Computed values

In7N3P3As (#44) was studied in PET-OMAD-S (machine-learned potential), where its elastic Debye temperature equals 293.3 K.
Within PBEsol, TlNa2Bi (#59) is found to have an elastic Debye temperature of 169.2 K.
Pt3Rh3Al2 (#47) was studied in PBEsol, where its elastic Debye temperature equals 390.0 K.
SrLa2Te2F4 (#139) was studied in PBEsol, where its elastic Debye temperature equals 307.3 K.
TaWIrNi5 (Amm2) was studied in PBEsol, where its elastic Debye temperature equals 395.7 K.
InGaAl5P7 (#160) was studied in r²SCAN, where its elastic Debye temperature equals 483.1 K.
Ba4AsTe2I (#139) was studied in PBEsol, where its elastic Debye temperature equals 173.3 K.
Y4Co4Ga (#12) was studied in r²SCAN, where its elastic Debye temperature equals 261.6 K.
CsZnF3 (Pm-3m) was studied in MACE-MPA-0 (machine-learned potential), where its elastic Debye temperature equals 314.9 K.
Within r2SCAN+rVV10, CoAsO4 (#30) is found to have an elastic Debye temperature of 827.5 K.
Within PBEsol, SrYAuS3 (C2/m) is found to have an elastic Debye temperature of 279.2 K.
TaGe2 (#62) (using the MoGe2 cell parameters) was studied in r²SCAN, where its elastic Debye temperature equals 419.1 K.